DFT results

| crystal | system | method | remark | relative energy vs. surface H [eV] |
|---|---|---|---|---|
| H absorbed interstitially just under the (10-10) surface of Ru | H coverage 14.4 atoms/nm² (10 per cell), most weakly bound atom at its most stable site 2.15–4.3 Å below the surface, the rest staying adsorbed | r2SCAN+rVV10 on rescaled rev-vdW-DF2 geometries | the same calculation in rev-vdW-DF2 missed its lab check on pure metals | 0.73 |